Cs2CeI6 (space group Fm-3m), (111) surface, 20.3 Å film | r²SCAN | ionisation energy 6.01 eV
Co4Ni (space group I4/m, no. 87) | PET-OMat-S (machine-learned potential) | single-crystal elastic constant C44 138.9 GPa | Poisson's ratio ν_H in the Hill approximation 0.264 | longitudinal wave speed c_L in a polycrystal 5.724 km s⁻¹ | isotropic aggregate V_S 3.239 km s⁻¹ | Debye temperature from elastic wave velocities 484.6 K